Simulation summary

| Compound | Case | Functional | Remark | Drift velocity of electrons at 100 kV/cm [10⁷ cm/s] | Mean energy of electrons at 100 kV/cm [eV] | Mean velocity of electrons over their first 50 nm at 100 kV/cm [10⁷ cm/s] | Electron mobility along the field by Monte Carlo [cm²/(V s)] |
|---|---|---|---|---|---|---|---|
| layered hexagonal MgMoN2 | bands: hse06, direction: fastest, kelvin: 300, field: 100, length: 50 | ensemble Monte Carlo (on r2SCAN's valleys corrected by HSE06) | with couplings borrowed from higher states | 1.11 | 0.068 | 1.07 | 280 |